[DFT (PBEsol)] Mg2Y3Sn (P-3m1): ΔHf = -0.38 eV per atom
[PET-OMAD-S (machine-learned potential)] LiICl2 (P63/mmc), at 2 GPa: volume per atom = 23.4 Å3/atom
[revTPSS] pyrochlore La2Sn2O7: me* = 0.33 m_e
[r2SCAN meta-GGA] MgGeP2 (Cm): configurational energy (I-42d ordering taken as zero) = 153.9 meV per atom